When the reaction CH3NH* → CH3N* + H* on Si-terminated MnP-type RhSi(011) (axes b < a < c) is calculated with RPBE//rev-vdW-DF2, the activation energy from the adsorbed reactant is 1.89 eV. We ran RPBE//rev-vdW-DF2 on Mo(C2H4)F4* dissociation into MoF4* and C2H4* on Mo(110) (remark: the saddle has no imaginary mode on a rigid slab) and found that its activation energy from the adsorbed reactant is 0.88 eV. We ran r2SCAN+rVV10//rev-vdW-DF2 on the reaction Ti(HI)NI2* → TiNI2* + HI* on N/Ti-terminated TiN(100) (remark: the same calculation in rev-vdW-DF2 missed its lab check; a bond is so stretched that an adsorbate may be little more than its pieces) and found that its activation energy from the adsorbed reactant is 0.22 eV. We ran RPBE//rev-vdW-DF2 on the reaction AlHF* → AlF* + H* on Al-terminated RuAl(100) and found that its activation energy from the adsorbed reactant is 0.79 eV.